Computed values

We ran optB88-vdW//r2SCAN+rVV10 on the reaction Hf(MeCp)2Me(OMe) → Hf(MeCp)2Me* + OMe* (Hf(MeCp)2Me(OMe) = methoxo(methyl)bis(methylcyclopentadienyl)hafnium) on (2×2)-O/Ru(0001) with 1/4 ML of O at hcp sites (in-plane cell area 1.01 nm²) (remark: not checked against measurements) and found that its energy change of reaction from isolated reactants to adsorbed products is -1.70 eV.
When the reaction C4H11O3Si* + H2 → Si(nBu)(OH)3 + H* at a full inhibitor layer of butyltrihydroxysilane (bound by Si(nBu)(OH)3 → SiC4H11O3* + ½ H2; 5.6 per nm²) on clean TiN (100) facet (surface cell area 1.78 nm², p = 10 Pa) is calculated with transition-state theory on rev-vdW-DF2//r2SCAN+rVV10 (remark: r2SCAN+rVV10 missed its lab check on layers' densities and losses; a higher saddle may lie on the way), the Arrhenius activation energy referenced to the adsorbed state at 250 °C is 2.92 eV, the common logarithm of the forward reaction rate coefficient (per second, from the adsorbed state) at 250 °C is -18.3, the log10(k_−1/s⁻¹) for the reverse step at 250 °C is 9.9 and the log10 γ (γ = reaction probability per collision) at 250 °C is -30.2.
When the reaction C4H9S* → C4H8 + SH* at a full inhibitor layer of butanethiol (bound by BuSH → C4H9S* + ½ H2; 5.6 per nm²) on clean Cu(110) surface (in-plane cell area 1.08 nm²) is calculated with transition-state theory on r2SCAN+rVV10 (remark: this method missed its lab check on layers' densities and losses; other bonds change too; with estimated vibrations), the forward Arrhenius activation energy at 250 °C is 1.52 eV, the log10 of the forward Arrhenius prefactor in s⁻¹ at 250 °C is 13.5 and the base-10 logarithm of the forward rate constant in s⁻¹ at 250 °C is -1.1.
We ran r2SCAN+rVV10 on the reaction Hf(NMe2)4 → C8H23HfN4* + H* (by C-H scission; Hf(NMe2)4 = tetrakis(dimethylamido)hafnium) at a full inhibitor layer of aniline (bound by aniline → C6H6N* + ½ H2; 2.7 per nm²) on clean W(110) surface (in-plane cell area 1.48 nm²) (remark: not checked against measurements; the inhibitors move aside, over an unknown barrier) and found that its energy change of reaction from isolated reactants to adsorbed products is -0.86 eV.
We ran HSE06-D3(BJ)//r2SCAN+rVV10 on the reaction O-H* + HfCp(NMe2)3 → O-Hf(C5H5)(NMe2)2* + HNMe2 (HfCp(NMe2)3 = (cyclopentadienyl)tris(dimethylamido)hafnium) at a full inhibitor layer of trimethoxy(phenyl)silane (bound by SiPh(OMe)3 + H* → SiC8H11O2* + CH4O; 2.5 per nm²) on amorphous HfO2 with 6.7 OH per nm² (1.19 nm² cell) (remark: not checked against measurements; a structure isn't fully relaxed; from a constrained structure, not a true saddle; one patch of a glass that a learned potential made) and found that its apparent activation energy relative to the separated reactants is 5.28 eV, its energy barrier with respect to the adsorbed state is 6.12 eV and its shift of the transition-state energy by the inhibitor, inhibited less uninhibited surface, each at its best site is 7.03 eV.
We ran optB88-vdW//r2SCAN+rVV10 on the reaction [C2H3O2]* + RuCpEt(CO)2 → [C2H3O2]Ru(C5H5)Et(CO)* + CO (RuCpEt(CO)2 = dicarbonyl(cyclopentadienyl)(ethyl)ruthenium) at a full inhibitor layer of acetic acid (bound by AcOH + OH* → C2H3O2* + H2O; 3.4 per nm²), less one molecule per cell, on a-SiO2 slab with 4.1 surface OH per nm² (in-plane cell area 1.45 nm²) (remark: not checked against measurements; an unconfirmed saddle; one patch of a glass that a learned potential made; the slab has a lower form) and found that its apparent activation energy relative to the separated reactants is 1.44 eV and its energy barrier with respect to the adsorbed state is 2.35 eV.
We ran transition-state theory on optB88-vdW//r2SCAN+rVV10 on the reaction Ru(tmm)(CO)3 → Ru(tmm)(CO)2* + CO (Ru(tmm)(CO)3 = tricarbonyl(trimethylenemethane)ruthenium) at a full inhibitor layer of pyridine (bound by pyridine → C5H4N* + H*; 2.0 per nm²), less one molecule per cell, on amorphous MoO3 surface bearing 4.1 OH groups per square nanometer, a model of the native oxide on Mo metal (surface cell area 1.46 nm², p = 10 Pa) (remark: not checked against measurements; from a constrained structure, not a true saddle; one patch of a glass that a learned potential made; with estimated vibrations) and found that its common logarithm of the forward reaction rate coefficient (per second, from the adsorbed state) at 250 °C is -2.3.
When the reaction Si-H* + HfCp(NMe2)3 → Si-Hf(C5H5)(NMe2)2* + HNMe2 (HfCp(NMe2)3 = (cyclopentadienyl)tris(dimethylamido)hafnium) on β-Si3N4(0001) surface terminated with 6.0 Si-H and 6.0 NH groups per nm² (in-plane cell area 1.50 nm²) is calculated with r2SCAN+rVV10, the dTS(H–N) of the bond formed in the reaction is 1.12 angstrom, the dTS(Hf–Si) of the bond formed in the reaction is 4.26 angstrom, the dTS(Si–H) of the bond cleaved in the reaction is 2.25 angstrom and the lower bound on the saddle-point imaginary frequency is 35 cm⁻¹.